Simulation summary

PBEsol gives tetragonal Zn4SeTe3 (I-42m, #121) a lowest optical phonon at the zone centre (negative if imaginary) of 56.15 cm⁻¹.
rev-vdW-DF2 gives Cr8AlIn (P-1) (remark: not the ground state; doubtful: it includes the strain energy of another functional's geometry) a formation energy of 0.13 eV per atom.